[DFT (r2SCAN)] FePt2Cu (I4/mmm): bulk modulus = 221 GPa
[DFT (r2SCAN)] SnVO2 (C2/m), 119Sn Mössbauer effect: isomer shift against CaSnO3 or SnO2 (Sn) = 2.73 mm/s, quadrupole splitting (Sn) = -1.56 mm/s, field gradient Vzz (Sn) = 18.8 ×10²¹ V/m², field gradient's asymmetry (Sn) = 0.13
[DFT (r2SCAN)] CaRhGaGe2 (I-4m2): states at the Fermi level = 0.31 per eV per atom
[DFT (r2SCAN)] ScRhAu2 (I-4m2): nearest neighbours (Rh–Au) = 2.87 Å, nearest neighbours (Sc–Au) = 2.87 Å, nearest neighbours (Sc–Rh) = 2.87 Å
[DFT (r2SCAN)] Mg6Pd2Au (P4_2/mnm): mean Bader charge (Mg) = 1.43 e, mean Bader charge (Pd) = -3.15 e, mean Bader charge (Au) = -2.26 e
[DFT (r2SCAN)] CsScF4 (Pmmn): electron density of states mass = 4.6 m_e, effective density of conduction states at 300 K = 2.5e+20 per cm³, distance to the next conduction band = 0.37 eV, hole mass = 5.8 m_e, hole density of states mass = 10 m_e, effective density of valence states at 300 K = 8.3e+20 per cm³
[r²SCAN+rVV10] PdS2Cl6 (P-1): mean Bader charge (Pd) = 0.58 e, mean Bader charge (S) = 0.53 e, mean Bader charge (Cl) = -0.27 e
[r²SCAN shifted to the HSE06 gap + SOC] RbK5I6 (C2/m): refractive index at long wavelengths = 1.72, electronic permittivity = 2.96, refractive index at 589 nm = 1.76, birefringence at long wavelengths = 0.000, birefringence at 589 nm = 0.000, Abbe number = 26